Simulation summary

crystal	system	theory	remark	0 K thermochemical threshold energy [eV]
the gas-phase ion-pair formation e⁻ + FeF2 → FeF⁺ + F⁻ + e⁻	-	CCSD(T)//ωB97X-D3(BJ)	not checked against measurements	10.70
the gas-phase dissociative electron attachment e⁻ + SeCl(SMe) → Se(SMe) + Cl⁻	-	CCSD(T)//ωB97X-D3(BJ)	not checked against measurements	-1.19
electron-impact dissociative attachment of WO<sub>2</sub>I<sub>2</sub> gas forming WOI<sub>2</sub> and O⁻	-	ωB97M-V//ωB97X-D3(BJ)	not checked against measurements; unsure, as CCSD(T) disagrees	5.28
the gas-phase dissociative ionization e⁻ + B2Br4 → BBr2BBr + Br⁺ + 2 e⁻	parent molecule: diboron tetrabromide	PBE0-D3(BJ)//ωB97X-D3(BJ)	not checked against measurements	15.60
electron-impact dissociative attachment of SrI<sub>2</sub> gas forming SrI and I⁻	-	B2GP-PLYP-D3(BJ)//ωB97X-D3(BJ)	not checked against measurements	0.65
electron-impact dissociative attachment of SeOF<sub>3</sub> gas forming SeOF<sub>2</sub> and F⁻	-	PBE0-D3(BJ)//ωB97X-D3(BJ)	not checked against measurements	-2.28
dissociative electron attachment to gas-phase GeH<sub>3</sub>(SiH<sub>3</sub>) yielding GeH<sub>2</sub>(SiH<sub>3</sub>)⁻ + H	-	B2GP-PLYP-D3(BJ)//ωB97X-D3(BJ)	not checked against measurements	1.51
the gas-phase dissociative ionization e⁻ + RhF3 → RhF2 + F⁺ + 2 e⁻	-	r2SCAN-D4//ωB97X-D3(BJ)	not checked against measurements	20.62